Computed values

| Crystal | Symmetry | Case | Functional | Result |
|---|---|---|---|---|
| Co2Fe7Mn5Ge2 | Pm, #6 | - | r²SCAN | volume 12.1 Å³ per atom |
| NiCo3Si4 | P4/mmm, #123 | Fe on the Co site (site 3 of 3), 16.7% Fe | LDA (VWN) | density of states within about 0.4 eV of the Fermi level 0.696 states/eV per atom; spin polarisation near the Fermi level -12.30 %; net spin moment of the cell 2.002 μB; largest spin moment on one atom 0.819 μB |